First-principles data

gaseous HOCl (name: hypochlorous acid) was studied in ωB97M-V without VV10//ωB97X-D3(BJ) (remark: not checked against measurements), where its α_iso (static, electronic) equals 3.37 Å³.
Within PBE0-D3(BJ)//ωB97X-D3(BJ), dissociative electron attachment to gas-phase CH2FCHF2 yielding H⁻ and CHF2CHF (parent molecule: 1,1,2-trifluoroethane) (remark: not checked against measurements) is found to have a thermochemical threshold Eth(0 K) of 3.52 eV.
TaCl3 adsorbed on Al-terminated Al3Ta(110) was studied in optB88-vdW//rev-vdW-DF2 (remark: the same calculation in rev-vdW-DF2 missed its lab check on binding energies), where its adsorption Gibbs free energy ΔG_ads(T, p) at T = 200 °C and p = 10 Pa, harmonic approximation equals -2.60 eV, its adsorption Gibbs free energy ΔG_ads(T, p) at T = 300 °C and p = 10 Pa, harmonic approximation equals -2.34 eV and its adsorption Gibbs free energy ΔG_ads(T, p) at T = 400 °C and p = 10 Pa, harmonic approximation equals -2.08 eV.
The reaction Si-CH3 + HBr → Si-Br + CH4 of one molecule with one Si-CH3 bond in OSG (SiCOH) with two methyl groups per three Si atoms (modeled as Si27C18O45H54) (at one 1.85 Å bond picked for a low product, with the attacked Si bonded to 3 O and 1 C, and the leaving C to 3 H and 1 Si at angles of 111°, 111° and 111° to the bond) was studied in transition-state theory on r2SCAN+rVV10 (remark: not checked against measurements; the glass is a bond-switching model; no tunnelling or back reaction), where its decadic logarithm of the kinetic prefactor in s⁻¹ with the zero-point vibrational term at 900 °C equals 12.4.
Within B3LYP-D4/C-PCM, the aqueous cleavage of the Si-O bond of Si(OSi(OH)3)2(OH)-OSi(OH)3 (a cluster model of SiO2) by HF2⁻ (3 further explicit waters, etchant at 1 mol/L, associative path) (remark: this method missed its lab check) is found to have an increase in Gibbs energy at 25 °C across the pair of points setting the barrier in ωB97M-V of 59.1 kJ/mol.
Within DFT-PBEsol, wurtzite-type GaN with scandium substituted on 50% of the cation sites ((0001) film at +1% biaxial strain, one quasi-random Ga24Sc24N48 cell) (remark: not checked against measurements) is found to have an electromechanical coupling coefficient k_t² of 35.7 %.
Within harmonic transition-state theory on optB88-vdW//rev-vdW-DF2, the surface reaction CH3CH2CH2_ads → CH3CH2CH_ads + H_ads on single-crystal Co(0001) (remark: the same calculation in rev-vdW-DF2 missed its lab check on barriers) is found to have a lg(k_fwd/s⁻¹) at 200 °C of 9.1, a lg(k_fwd/s⁻¹) at 300 °C of 9.9, a lg(k_fwd/s⁻¹) at 400 °C of 10.4 and a log10 of the reverse reaction rate per site in s⁻¹ at unit coverages and 300 °C of 7.6.
The reaction CH3* + H* → CH4(g) (recombinative desorption) at two bonded surface atoms (Ge-CH3 and Ge-H) on otherwise H-covered Ge(110) (1.36 nm² cell) was studied in RPBE//r2SCAN+rVV10 (remark: not checked against measurements; the surface rearranged as it relaxed), where its ΔE to the non-interacting products (reaction energy) equals 0.21 eV, its surface reaction energy excluding product desorption equals 0.34 eV and its E_des of the gaseous product equals -0.13 eV.
A Ga atom (bonded to 4 O; 3.24 Å from the defect) at interstitial H (charge +1; as a hydroxyl; nearest metals In at 2.3 Å, Ga at 2.4 Å, In at 2.5 Å, Ga at 2.6 Å and Ga at 2.9 Å) in amorphous InGaZnO4 was studied in LAK on r2SCAN geometries (remark: such values missed their lab check; a learned potential made the glass), where its ⁷¹Ga C_Q equals 15.7 MHz.
H2O2 adsorbed on bare θ-TaN(0001), ending in Ta (coverage 1.12 per nm², reacted: split into 2 × OH (on Ta), 1 O-O bond opened) was studied in vdW-DF2 (remark: the surface is metastable, as it has a lower form), where its min. d(O–Ta), adsorbate O to surface Ta equals 2.24 Å.
Within ωB97M-V//ωB97X-D3(BJ), gaseous CuO (name: copper monoxide) is found to have an adiabatic IE of 9.28 eV.
A Cl atom (in Cl3Zr; bonded to Zr) of the adsorbed product of the step O-H* + ZrCl4 → O-ZrCl3* + HCl on hydroxylated wurtzite ZnO(0001) (5.6 bridging OH/nm²) (coverage 0.92 per nm²) was studied in r2SCAN on r2SCAN+rVV10 geometries (remark: the slab has an unscreened polarization field; the product may have lower forms), where its atoms-in-molecules (AIM) charge on Cl in the ground state equals -0.67 e, its Bader charge on core-ionised Cl, counting the hole's positive charge equals 0.08 e and its number of electrons gained by the adsorbate on core-hole formation from Bader analysis, which overestimates the charge transfer equals 0.27.
the intermediate formed during F⁻-induced Si–N scission of the SiBN model cluster Si(OH)3-NHBH2 in water (3 further explicit waters, etchant at 1 mol/L, associative path; at this point: adduct) was studied in ωB97M-V/SMD//B3LYP-D4, where its Si-N Wiberg bond order (bond to the leaving group) equals 0.65, its central Si atomic charge (IAO) equals 1.88 e, its IAO charge on the leaving N equals -0.95 e and its WBI(Si–F, new bond) equals 0.45.
An O atom (bonded to 3 In and 1 Ga at 1.95 to 2.39 Å) in amorphous ternary oxide containing indium and gallium in a mole ratio of 1 to 1 (defect-free, quenched sample 2) was studied in HSE06 on r2SCAN geometries (remark: such values missed their lab check; a learned potential made the glass), where its C_Q(¹⁷O) equals 3.14 MHz.
the SnCl2 + Br⁺ + 2e⁻ channel in the electron ionization of gas-phase SnCl2Br was studied in PBE0-D3(BJ)//ωB97X-D3(BJ) (remark: not checked against measurements), where its thermochemical threshold Eth(0 K) equals 13.19 eV.
Within PBE0-D3(BJ)//ωB97X-D3(BJ), gaseous Ru(OMe)3 (name: trimethoxoruthenium) is found to have a ΔEel(doublet → quartet) of 0.44 eV.
SiClN(C(CH3)(NCH3))(CH3)* → SiN(C(CH3)(NCH3))(CH3)* + Cl* on the Ru/Si-terminated (110) surface of CsCl-type RuSi was studied in harmonic transition-state theory on rev-vdW-DF2 (remark: this method missed its lab check on barriers; the surface itself rearranges; a lower minimum than the products' lies just after the saddle), where its log10 of the reverse reaction rate per site in s⁻¹ at unit coverages and 300 °C equals 11.2.
Within ωB97M-V//r2SCAN+rVV10 with a CCSD(T) cluster correction, the reaction PH3(g) + Cl* → PH2* + HCl(g) (exchange with a surface group; the two bonds swap partners) at a surface Si atom that is rebonded to a step on Cl-covered Si(001)-2×1 with rebonded SB steps (4.73 nm² cell) (remark: not checked against measurements; includes a rearrangement after desorption) is found to have an E_des of the gaseous product of -0.12 eV.
Within r2SCAN on HSE06 geometries, a Ti vacancy defect in anatase (TiO2) (charge 0, spin 1, about C1 symmetry, nucleus: O with 3 Ti at 1.94 to 1.97 Å, 2.86 Å from the atom with the most spin) (remark: the state is in doubt; in a test radical the isotropic part was over 25% off the all-electron value) is found to have an isotropic part of the ¹⁷O hyperfine tensor of -2.02 MHz and an electron–nuclear dipolar coupling constant T for ¹⁷O (A∥ = A_iso + 2T) of -1.29 MHz.
The reaction Hthd → C11H19O2* + H* (by C-H scission, with the H going to the surface's N; Hthd = 2,2,6,6-tetramethyl-3,5-heptanedione (enol)) on TiN(100) (clean surface) (1.78 nm² cell) was studied in optB88-vdW//r2SCAN+rVV10 (remark: not checked against measurements), where its reaction energy with the products still adsorbed, referenced to the separated reactants equals -0.17 eV.
An In atom (with a share of the trapped electrons; neighbours O at 2.08, 2.26, 2.32 and 2.40 Å; nearest metal Zn at 2.64 Å; 3.47 Å from the defect) at interstitial H (charge -1; as a hydroxyl; nearest metals Zn at 2.3 Å, Zn at 2.4 Å, In at 2.5 Å, Ga at 2.6 Å and Ga at 2.8 Å) in a-InGaZnO (In:Ga:Zn = 1:1:2) was studied in DFT (r2SCAN) (remark: not checked against measurements; a learned potential made the glass; it may ionize in a larger cell; metals trap two of the electrons, and in HSE06 such forms are almost never as stable as charge +1; without the cell's charged background, about 0.2 eV higher per unit of positive charge; with the core hole its sign may differ), where its initial-state chemical shift of the In 1s binding energy from its mean in the defect-free film equals -0.23 eV and its In 1s binding energy shift without final-state effects, relative to the same atom in the absence of the defect equals 0.00 eV.
Within PBEsol (partly with r2SCAN force constants) + T-matrix and Boltzmann transport, interstitial Cu in 3C-SiC (F-43m) (charge +1, no free-carrier scattering, 1e20 defects/cm³) (remark: the same calculation in r2SCAN missed its lab check on dopants that give free carriers; the defect's scattering is probably a little low; may not be converged in the phonon mesh) is found to have a phonon thermal conductivity at 300 K including only the defect's force-constant perturbation and not its mass of 309 W m-1 K-1.
Within r2SCAN+rVV10//rev-vdW-DF2, SiCl3CH3 adsorbed on Si-terminated NbSi2(10-12) (remark: the same calculation in rev-vdW-DF2 missed its lab check) is found to have an adsorption energy, with more negative values meaning stronger binding of -0.43 eV and a formation energy relative to CH4(g), SiH4(g), HCl(g) and H2(g) of -2.92 eV.
tetragonal (P42/nmc) ZrO2 with Si on 6.25% of the cation sites (clamped to the polar phase's (111) plane at -1% biaxial strain, in its own lowest orientation, one quasi-random Zr30Si2O64 cell) was studied in DFT-PBEsol (remark: the same calculation in r2SCAN+rVV10 missed its lab check), where its energy above the polar Pca2_1 film equals -41.3 meV per formula unit.
Within r2SCAN+rVV10, the reaction aniline → NHPh* + H* (by N-H scission, opening one of the surface's Si-O bonds) on (101) face of α-cristobalite (SiO2) bearing 4.9 silicon–hydrogen bonds per square nanometer (1.63 nm² cell) is found to have a length of the new H-O bond in the product of 0.96 Å and a length of the new N-Si bond in the product of 1.72 Å.
the reaction AlHF* → AlH* + F* on Al-terminated Al3Ti(110) was studied in r2SCAN+rVV10//rev-vdW-DF2 (remark: the same calculation in rev-vdW-DF2 missed its lab check), where its activation barrier relative to the adsorbed reactant equals 0.62 eV.
Within ωB97M-V//ωB97X-D3(BJ), gaseous BHEt⁻ (singlet, anion of: ethylhydridoboron) (remark: a ground state's spin is unsure) is found to have a singlet-to-triplet electronic energy change of 0.33 eV.
the gas-phase ion-pair formation e⁻ + MoCp2(OMe)2 → MoCp2(OMe)⁺ + OCH3⁻ + e⁻ was studied in r2SCAN-D4//ωB97X-D3(BJ) (remark: not checked against measurements), where its thermochemical threshold Eth(0 K) equals 6.47 eV.
AlH(N(CH3)3)* dissociation to Al(N(CH3)3)* and H* on the Pt(111) surface was studied in rev-vdW-DF2 (remark: this method puts whole depositions too far uphill; a pose with a barely broken bond is lower), where its ΔE_rxn (species adsorbed separately) equals -0.79 eV.
Within hybrid DFT (HSE06), a Si vacancy near the interface of HfO2 on Si(001) (4.6 Å into the Si from interface 1, the upper (001) face of Si against HfO2, at a site bonded to 4 Si) (remark: one site in one model; the defect moves or rebonds away from this site) is found to have a net spin magnetic moment in charge state -2 of 0.00 Bohr magnetons and a nearest Si–Si spacing across the vacancy for q = -2 of 2.41 Å.
A Zn atom (bonded to 5 O at 1.92 to 2.29 Å) in amorphous ternary oxide containing indium and zinc in a mole ratio of 1 to 1 (defect-free, quenched sample 2) was studied in LAK on r2SCAN geometries (remark: such values missed their lab check; a learned potential made the glass; the sign means little, as η is near 1), where its C_Q(⁶⁷Zn) equals 17.5 MHz.
gaseous BF3(py) (name: trifluoro(pyridine)boron) was studied in r2SCAN-D4//ωB97X-D3(BJ) (remark: not checked against measurements), where its first vertical ionization energy equals 10.65 eV, its IP_ad (cation is a complex of weakly interacting fragments) equals 9.71 eV, its vertical electron affinity EA_v equals 0.58 eV, its adiabatic electron affinity (AEA) equals 1.02 eV and its anion vertical electron detachment energy (VEDE) equals 1.25 eV.